Calculated properties

Q: What does r2SCAN meta-GGA give for an O atom (bonded to 1 In and 2 Ga; 3.58 Å from the defect) at interstitial H (charge +1; as a hydroxyl; nearest metals Zn at 2.2 Å, Ga at 2.3 Å, In at 2.4 Å, In at 2.6 Å and Zn at 2.7 Å) in amorphous InGaZnO4 (remark: such values missed their lab check; a learned potential made the glass)?
A: The ¹⁷O QCC (C_Q) is 3.56 MHz and the EFG tensor asymmetry is 0.53.